Simulation summary

According to PBEsol, PdGeF₆ (space group R-3m, rhombohedral) (remark: doubtful) has an atomic volume of 16.9 Å^3/atom.
According to HSE03, MoCr7 (space group I4/mmm) has a calculated bandgap energy of 0.00 eV.
According to MACE-MPA-0 (machine-learned potential), Ru₄NiPdAl₄ (space group Amm2, orthorhombic) (uniaxial strain ∥ [001]: -1.5%) has an E_strain of 1.326 meV per atom and a stress along the uniaxial loading direction (positive for tension) of -2.095 GPa.
At the HSE06 level, NbVN₂ (space group Imm2, orthorhombic) (remark: doubtful: it includes the strain energy of another functional's geometry) shows a formation enthalpy of -1.26 eV per atom.